Computed values

r2SCAN gives neutral V<sub>Hf</sub> (site 1 of 4) in TiNb<sub>2</sub>Hf<sub>4</sub>C<sub>7</sub> (Imm2, no. 44) (supercell of 28 atoms) a D(E) averaged from about 0.4 eV below to about 0.4 eV above E<sub>F</sub> of 0.228 states/eV per atom.
HSE06 predicts that neutral Sb<sub>i</sub> in Ga<sub>4</sub>BAs<sub>3</sub>Sb<sub>2</sub> (Cm, no. 8) (supercell of 30 atoms) has a theoretical E<sub>gap</sub> (HOMO-LUMO) of 0.000 eV.
PET-OMat-S (machine-learned potential) gives neutral Rh<sub>Hf</sub> in ZnRh<sub>2</sub>Hf (Fm-3m, no. 225) (32-atom cell, chemical potentials of the pure elements) an energy of formation of 3.37 eV.
r2SCAN predicts that neutral Pt<sub>W</sub> in PtWNb<sub>6</sub> (I4/mmm, no. 139) (supercell of 32 atoms) has a D(E) averaged from about 0.4 eV below to about 0.4 eV above E<sub>F</sub> of 0.794 states/eV per atom.
HSEsol predicts that Ge<sub>Si</sub> in FeMnCaSi<sub>2</sub> (I-4m2, no. 119) (25% Ge substitution) has a D(E) averaged from about 0.4 eV below to about 0.4 eV above E<sub>F</sub> of 0.344 states/eV per atom, a degree of spin polarisation around E<sub>F</sub> of -5.56 %, a net magnetic moment of the simulation cell (spin only) of 13.61 μB and a maximum spin magnetic moment on a single atom of 3.924 μB.
HSE12s gives a (010)-oriented film of Hf<sub>4</sub>O (around 14 angstroms thick, outermost hafnium swapped out for tin) a theoretical energy band gap of 0.00 eV.
r2SCAN gives Au substituting for Mg in MgRh4Zn2In (P4/mmm) (1 in 4) a ΔE<sub>sub</sub> of 1.59 eV.
r2SCAN gives Au<sub>Ag</sub> in ZnAgMg<sub>2</sub>Ba (I4mm, no. 107) (substituted fraction x = 1/9) a lattice constant a of 4.604 angstrom, a c of 12.36 angstrom, a mean dopant-site bond length (CN = 5) of 2.799 angstrom and a volume change per atom of -0.350 %.
vdW-DF-cx gives PtLaI (P-3m1, no. 164) a harmonic average of the effective mass of holes over crystal directions of 0.569 m0.
r2SCAN gives the BiSnIn(11-20) surface (P3m1, no. 156) (6.8 Å thick layer) an electron work function of 3.93 eV.
PBEsol predicts that the La<sub>6</sub>GeTe<sub>5</sub>(010) surface (C2/m, no. 12) (13.5 Å thick layer) has a surface energy per unit area of 0.73 J/m^2.
PBEsol gives Cl<sub>Se</sub> (site 1 of 2) in ScMgSe<sub>2</sub> (R3m, no. 160) (substituted fraction x = 1/14) a ΔE<sub>sub</sub> of 0.42 eV.